Formula & Space group & Method & Calculated direct gap E$_{g}$,dir [eV] \\
\hline
Ga2Al2As3Sb & Pm & GW (G₀W₀@PBE) & 1.323 \\
cubic PbTiO3 & Pm-3m & r2SCAN0 & 3.754 \\